First-principles data

Calculations on the TaW4Mo (010) surface (space group P21/m) (8.9 Å film) with DFT-PBEsol yield an E_vac − EF of 4.8 eV.
Calculations on substitutional zinc on the indium site in LaScIn (space group P4/nmm) (1 in 8) with r²SCAN+D3(BJ)-ATM yield a substitutional energy of 0.8 eV.
With DFT-PBEsol, we obtain for a neutral missing germanium atom (site 2 of 2) in SnSi3C2Ge2 (space group P3m1) (32-atom cell, from the pure elements) (remark: doubtful) an energy of formation of 1.1 eV.
With BEEF-vdW, we obtain for substitutional silicon on the gallium site in Li2InGaSe4 (space group I-4) (1 in 5) (remark: doubtful: it includes the strain energy of another functional's geometry) a substitutional energy of 1.8 eV.